Crystal  Symmetry  Case  Method  Remark  Lowest phonon scattering resonance frequency (sharp or broad) from phase-shift analysis [THz]
ZnInGaO4  R3m  P on Ga's site, ordered model, charge +2  r2SCAN + T-matrix  not checked against measurements; the defect's scattering is probably a little low; a charged defect's resonance can depend on the cell's size; the real, disordered material conducts heat much less well  4.4